Calculated properties

1. ZrTiSi2 in Pmc21, In substituting for Si (next to 2 Si, 3 Ti and 4 Zr), 1 in 16: LDA D(E) averaged from about 0.4 eV below to about 0.4 eV above EF 0.401 states/eV per atom
2. rammelsbergite (nickel diarsenide) in Pnnm, Mn(Ni) center, Mn doping level: 25%: revPBE D(E) averaged from about 0.4 eV below to about 0.4 eV above EF 0.417 states/eV per atom
3. BaAl4 in I4/mmm, Zn(Al) center (5-fold site), 1/20 substitution: WC D(E) averaged from about 0.4 eV below to about 0.4 eV above EF 0.283 states/eV per atom
4. MoReS2Te2 in Imm2, neutral V(S) center (next to 1 Mo and 2 Re), periodic cell with 24 atoms: r2SCAN D(E) averaged from about 0.4 eV below to about 0.4 eV above EF 0.423 states/eV per atom
5. In2S2Se in Cc, Br(S) center (site 2 of 2), Br doping level: 25%: PBEsol (remark: doubtful) D(E) averaged from about 0.4 eV below to about 0.4 eV above EF 0.317 states/eV per atom
6. MgY2 in R32, neutral V(Y) center (next to 6 Mg and 6 Y), periodic cell with 24 atoms: PBEsol D(E) averaged from about 0.4 eV below to about 0.4 eV above EF 1.314 states/eV per atom
7. TaWMo in I4mm, neutral H(i) center, periodic cell with 27 atoms: PBE D(E) averaged from about 0.4 eV below to about 0.4 eV above EF 0.418 states/eV per atom
8. Ti6MoWC2N2 in C2: PBE+rVV10L D(E) averaged from about 0.4 eV below to about 0.4 eV above EF 0.530 states/eV per atom
9. iron triantimonide in Im-3, Bi(Sb) center, 1/24 substitution: r2SCAN D(E) averaged from about 0.4 eV below to about 0.4 eV above EF 0.455 states/eV per atom, spin polarization ratio near the Fermi energy -76.45 %, total magnetization of the cell 7.989 μB, maximum spin magnetic moment on a single atom 1.337 μB
10. MoVSeTe3 in P3m1, P(Te) center (site 1 of 3), 1/12 substitution: rev-vdW-DF2 (remark: doubtful: the average over energy may be far from the value at the Fermi level itself, and can even change the other way) D(E) averaged from about 0.4 eV below to about 0.4 eV above EF 0.514 states/eV per atom
11. spinel LiTi2O4: PBE+D2 D(E) averaged from about 0.4 eV below to about 0.4 eV above EF 0.350 states/eV per atom
12. TaWSe2Te2 in P3m1, neutral V(Se) center (next to 3 W), periodic cell with 24 atoms: revPBE (remark: doubtful: the cells may differ in a second way, such as a distortion that only some of them made, so their differences needn't come from the stated change) D(E) averaged from about 0.4 eV below to about 0.4 eV above EF 0.474 states/eV per atom
13. IrCo2NiAl4 in Pmmm: LDA D(E) averaged from about 0.4 eV below to about 0.4 eV above EF 0.478 states/eV per atom, maximum spin magnetic moment on a single atom 0.049 μB
14. MgPb2 in P-6m2: PBEsol D(E) averaged from about 0.4 eV below to about 0.4 eV above EF 0.477 states/eV per atom
15. cubic Laves phase SrPd2, neutral V(Pd) center, periodic cell with 24 atoms: PBE D(E) averaged from about 0.4 eV below to about 0.4 eV above EF 0.426 states/eV per atom
16. FePt2Hg in P4/mmm: PBE D(E) averaged from about 0.4 eV below to about 0.4 eV above EF 0.624 states/eV per atom, spin polarization ratio near the Fermi energy -47.11 %, maximum spin magnetic moment on a single atom 3.097 μB